First-principles data

At the r2SCAN level, IrSi₂ [Fm-3m, cubic] shows a shear modulus of 28 GPa and a Young's modulus of 81 GPa. At the r2SCAN, from the Fermi surface level, Y₂Au₂In [P4/mbm, tetragonal] shows a mean plasma frequency of 3.99 eV. At the anisotropic Eliashberg theory in r2SCAN level, La₃ZnO [Imma, orthorhombic] shows a superconducting temperature by anisotropic Eliashberg theory in r2SCAN of 2.8 K. According to r2SCAN+rVV10, the (0 0 1) face of SrNiSn₂ [Cmcm, orthorhombic] (spin-paired calculation) has a surface energy of 0.98 J/m2. According to HSEsol, Mg₅Se₄S [I-4m2, tetragonal] has a volume of 25.1 Å³/atom. At the HSE06 level, Cd₄OSe₃ [P-43m, cubic] shows a volume of 25.2 Å³/atom. At the Boltzmann equation in r2SCAN+U level, Mn2FeCr3O8 [R-3m] shows a share of the lattice thermal conductivity that is tunnelling between modes at 300 K by the Boltzmann equation in r2SCAN+U of 1.23 % and a mean width of the phonons, as a share of their frequency, in r2SCAN+U at 300 K of 0.8 %. At the r2SCAN, of the electrons alone, at long wavelengths level, silver(I) sulfide [Cmcm, orthorhombic] shows a birefringence of 0.287 and a refractive index of 3.009. In experiments on Ag2S (P21/c), the refractive index is 3.55 (at 589 nm, only one index listed). According to Boltzmann equation in r2SCAN+rVV10, with Se's mass set to 32.1, MgCd₄Se₅ [I-4, tetragonal] (temperature: 300, mass of: Se, mass: 32.1) has a mean lattice thermal conductivity at 300 K by the Boltzmann equation in r2SCAN, with one element's mass changed of 5.20 W/(m K), a lattice thermal conductivity in its best direction at 300 K by the Boltzmann equation in r2SCAN, with one element's mass changed of 5.56 W/(m K), a lattice thermal conductivity in its worst direction at 300 K by the Boltzmann equation in r2SCAN, with one element's mass changed of 4.47 W/(m K), a ratio of the best direction's lattice thermal conductivity to the worst's at 300 K by the Boltzmann equation in r2SCAN, with one element's mass changed of 1.24, a mean lattice thermal conductivity with one isotope of each element at 300 K by the Boltzmann equation in r2SCAN, with one element's mass changed of 5.29 W/(m K) and a mean width of the phonons, as a share of their frequency, at 300 K by the Boltzmann equation in r2SCAN, with one element's mass changed of 1.27 %. According to r2SCAN, Mg₃Si₉B₃₆C [R3m, rhombohedral] has a density of 2.51 g/cm³, an energy above competing phases of -2 meV/atom and a cohesive energy of 5.80 eV/atom. At the r2SCAN+U level, Gd₂W₄O₁₅ [P2₁/c, monoclinic] shows a bulk modulus of 48 GPa. According to r2SCAN+rVV10, Sc4GeS2 [R-3m] has a largest atomic moment of 0.34 μB, a magnetisation of 0.12 T, a size of the spin polarisation at Fermi level of 2 % and a lead of parallel spins over the best other order of 6 meV per magnetic atom. According to r2SCAN+rVV10, the (10-17) face of In₃Se [R-3m, rhombohedral] has a work function of 3.99 eV. According to r2SCAN, Y₂Ir₂Si [C2/c, monoclinic] has an energy of formation of -1.04 eV/atom. According to r2SCAN, the (0 0 1) face of K₃AuTe [Pnma, orthorhombic] has a surface energy of 0.19 J/m2. At the r2SCAN+rVV10 level, Ho₆YSe₈ [Fm-3m, cubic] (remark: 4f moments left out) shows a net moment of 0.00 μB/atom. According to r2SCAN, the (0 0 1) face of Al₁₀Si₂O₁₉ [Pm, monoclinic] has a surface energy of 1.25 J/m2. According to r2SCAN, the (201) surface of Ba4OF6 [P42/nmc] has an ionization energy of 4.29 eV. According to r2SCAN, Sr2Rh3Sb [R-3m] has a volume of 20.4 Å³/atom. According to r2SCAN, Hf₂BN [Cmcm, orthorhombic] has a highest vibration at Γ, without the longitudinal shift of 689 cm⁻¹, a scattering efficiency of the strongest Raman line between 700 and 1400 cm⁻¹ of 0.0 10⁻⁹ per cm and steradian and a scattering efficiency of all the Raman lines between 700 and 1400 cm⁻¹, longitudinal ones aside of 0.0 10⁻⁹ per cm and steradian. At the HSE06 level, chalcopyrite silver gallium diselenide [I-42d, tetragonal] shows a lattice thermal conductivity in its best direction at 300 K by the Boltzmann equation in HSE06 of 1.24 W/(m K). According to r2SCAN, Zn₂Sn₂Sb₃As [C2, monoclinic] has a shear modulus of 29 GPa and a Young's modulus of 72 GPa. According to r2SCAN, Nb3Te2 [I4/mmm] has a resistivity at 300 K of a square wire 8 nm wide in r2SCAN of 34.8 μΩ cm. At the HSE06 level, rutile (titania) shows an electronic permittivity of 6.01, a lowest optical vibration at Γ of 74 cm⁻¹ and a highest vibration at Γ, with the longitudinal shift of 828 cm⁻¹. Measurements on TiO2 (P42/mnm) find an electronic permittivity of 7.37 (rutile, weighted mean over directions).